Simulation summary

[PBEsol] 2H delafossite copper indium oxide, neutral Cu self-interstitial (Cu_i), 32-atom supercell: computed E_LUMO − E_HOMO = 0.000 eV
[PBE+D3(BJ)] HfPt3S3Se5 [Pm], sheet, 1L: cleaving energy = 0.5 J/m^2
[PBEsol] LaPd2Ga3 [P6/mmm], neutral Ga-on-Pd antisite, 36-atom cell, from the pure elements: formation energy = 1.1 eV
[PET-MAD-S 1.6 (machine-learned potential)] PbSnSTe [Pmmn], (100) surface plane, 4.4 Å slab: surface formation energy = 0.2 J/m^2
[AM05] Cd3ZnTe3Se [Amm2]: electron effective mass m* = 0.07 m₀
[PBE+D3] InGaS2 [P63mc]: hole effective mass (harmonic mean over directions) = 0.309 m₀
[PBE] elpasolite caesium silver indium chloride, Se substituting for Cl (Se_Cl), 8.33% Se-doped: total spin magnetic moment of the cell = 1 μB, largest single-site spin moment (m_max) = 0.331 μB
[r²SCAN+rVV10] PbSnSSe [R3m], (11-20) surface plane, 10.7 Å slab: CBM depth below vacuum = 3.8 eV